First-principles data

## orthorhombic BiAgSF2(100) in Cmcm, 3.8 Å film
r2SCAN+SOC results
remark: doubtful: it includes the strain energy of another functional's geometry
surface formation energy: 0.19 J/m^2

## Pt-Ni compound Pt7Ni2, (11-20) slab, about 7 Å thick ({211} on the underlying cubic axes), with Pd for the outermost Pt
r2SCAN meta-GGA results
remark: doubtful
work function: 4.91 eV

## InSbTe4 in C2/m, (010) surface, 6.5 Å film
mBEEF results
remark: doubtful: it includes the strain energy of another functional's geometry
surface formation energy: 0.19 J/m^2

## monoclinic ZnCu2SiS2Te2 in C2
evGW@r2SCAN results
calculated largest Eg near the Fermi energy: 1.560 eV
calculated energy separation between the highest filled and lowest empty states: 1.560 eV

## cubic Ti-In compound Ti3In in Pm-3n
TM results
density of states within about 0.4 eV of the Fermi energy: 1.427 states/eV per atom

## Cd4OF6 in P42/nmc, neutral Cd interstitial, 44-atom cell
vdW-DF results
calculated largest Eg near the Fermi energy: 1.597 eV
calculated energy separation between the highest filled and lowest empty states: 0.368 eV

## orthorhombic Ba-Ni compound Ba4Ni in Fdd2, neutral interstitial hydrogen atom, 30-atom cell, Ni-rich
PET-OMat-S (machine-learned potential) results
E_form: -0.53 eV

## NiTa2S6 (nickel tantalum sulfide), neutral sulfur vacancy (next to 1 Ni) in a sheet, 27-atom cell
AM05 results
density of states within about 0.4 eV of the Fermi energy: 0.291 states/eV per atom
spin polarization near EF: 0.32 %
largest on-site spin moment: 0.365 μB

## Sc2PdAu in P4/mmm, Zr substituting for Sc, 1 in 16
HSE06 hybrid DFT results
density of states within about 0.4 eV of the Fermi energy: 0.541 states/eV per atom

## Pd2Au4InSn7 in P1
PET-OMAD-S (machine-learned potential) results
G_VRH: 17.96 GPa
Hill-averaged Young's modulus: 49.90 GPa
highest Γ-point phonon frequency of the simulation cell: 186.3 1/cm
νH: 0.390
longitudinal wave velocity of the polycrystalline aggregate: 3.106 km/s
transverse sound velocity vt of the polycrystalline aggregate: 1.321 km/s

## monoclinic Al2GaB2P2N3 in Cm
TM results
remark: doubtful: it includes the strain energy of another functional's geometry
ΔEf: -0.40 eV/atom

## rhombohedral ZnB2CrO6 in R-3, neutral antisite zinc on the chromium sublattice, 40-atom cell
HSEsol results
total spin magnetic moment of the cell: 4 μB
largest on-site spin moment: 1.795 μB

## rhombohedral Ca3Y3AgS8 (calcium yttrium silver sulfide) in R-3m, neutral antisite silver on the yttrium sublattice, 30-atom cell, from the pure elements
SCAN+rVV10 results
remark: doubtful: it includes the strain energy of another functional's geometry
E_form: 5.66 eV

## rhombohedral Ba5La3S8 (barium lanthanum sulfide) in R-3m, strontium-for-barium substitution (site 2 of 3), 1 in 10
r2SCAN+SOC results
density of states within about 0.4 eV of the Fermi energy: 0.341 states/eV per atom

## tetragonal Mg3Ni2O6 (magnesium nickel oxide) in I4/mmm
DFT (PBEsol) results
cell volume per atom: 10.1 Å³/atom

## tetragonal Ag-Al compound Ag8Al(100) in I4/mmm, 17.1 Å film
r2SCAN meta-GGA results
surface formation energy: 1.05 J/m^2

## hexagonal W-Al compound WAl5 in P6_322, lanthanum-for-tungsten substitution, 12.5% La
r2SCAN meta-GGA results
lattice parameter a: 4.922 Å
c lattice constant: 8.973 Å
⟨d⟩ from the doped site to its 12 NNs: 2.955 Å
relative change in volume per atom: 3.851 %

## Mn5Co3 in Cmmm
r2SCAN meta-GGA results
remark: doubtful
density of states within about 0.4 eV of the Fermi energy: 0.979 states/eV per atom
spin polarization near EF: 17.63 %
largest on-site spin moment: 2.879 μB

## monoclinic MgCd2Zn3O6 (magnesium cadmium zinc oxide) in Pm, neutral interstitial hydrogen atom, 24-atom cell, from the pure elements
PET-OMat-S (machine-learned potential) results
E_form: 0.46 eV

## monoclinic LaY5Sb6 (lanthanum yttrium antimonide) in C2/m
DFT-LDA results
calculated energy band gap: 0.00 eV

## rhombohedral ScIn3GaN5 (scandium indium gallium nitride) in R3m, neutral nitrogen vacancy (next to 1 Ga and 3 In), 30-atom cell
r2SCAN meta-GGA results
mean outward NN displacement Δr around the defect: -0.046 Å
maximum displacement of a host atom from its unrelaxed position: 0.179 Å

## orthorhombic ordered InP0.25As0.75(100) in Pmn2_1, 4.3 Å film
HSE06 hybrid DFT results
surface formation energy: 0.46 J/m^2

## hexagonal Hf4GaSnN2 (hafnium gallium tin nitride) in P-6m2, zirconium-for-hafnium substitution (site 2 of 2), 1 in 16
r2SCAN meta-GGA results
lattice parameter a: 3.230 Å
c lattice constant: 14.19 Å
⟨d⟩ from the doped site to its 3 NNs: 2.281 Å
relative change in volume per atom: 0.298 %

## Ru4Ir in R-3m, (10-11) surface, 4.6 Å film
DFT (PBEsol) results
density of states within about 0.2 eV of the Fermi energy: 1.560 states/eV per atom